Computed values

Q: What does r²SCAN give for Ni3Cu3C2 (R32, rhombohedral) (1 + 1 superlattice)?
A: The volumetric mass density is 7.926 g/cm³, the mean NN distance is 1.890 Å, the lattice constant a is 4.664 Å, the cell length c is 13.04 Å, the average bond length from Ni to its 2 closest atoms is 1.840 Å and the average bond length from Cu to its 2 closest atoms is 1.973 Å.

Q: What does r²SCAN give for Co2RuFeSc8 (P422, tetragonal) (1 + 1 superlattice)?
A: The average DOS within approximately ±0.4 eV of the Fermi level is 0.972 states/eV per atom.

Task: estimate the r²SCAN result for PdNiNb (Pmmn, orthorhombic) (2 + 2 superlattice).
Answer: average DOS within approximately ±0.4 eV of the Fermi level 0.663 states/eV per atom

Q: What does MEAM (force field) give for Ni2Co2Fe (P4/n, tetragonal) (2 + 2 superlattice)?
A: The incompressibility is 200 GPa.

Task: estimate the r²SCAN result for In3Au2 (P-3m1, trigonal).
Answer: average volume per atom 23.3 Å3/atom

Task: estimate the vdW-DF2 result for CuV5 (P4/mmm, tetragonal).
Answer: calculated VBM–CBM gap 0.00 eV

Q: What does vdW-DF3-opt2 give for L12 SnPd3 (Pm-3m, cubic) (remark: doubtful: it includes the strain energy of another functional's geometry)?
A: The formation enthalpy is -0.51 eV/atom.

Task: estimate the rMS-RPBEl result for FeVMnSi (Pmm2, orthorhombic) (2 + 2 superlattice).
Answer: average DOS within approximately ±0.4 eV of the Fermi level 0.808 states/eV per atom, degree of spin polarisation around E_F -15.67 % and maximum local spin moment 2.358 Bohr magnetons